First-principles data

- MnTiO4 [P2/c]: HSE maximum absolute local magnetic moment on Mn (atomic-sphere integration) 2.61 μ_B